First-principles data

CsRb₂TcO₄ (space group I4̄2m) | vdW-DF2 (remark: doubtful: it includes the strain energy of another functional's geometry) | energy of mixing from Cs3TcO4 and Rb3TcO4 in the I-42m structure -10.63 meV/atom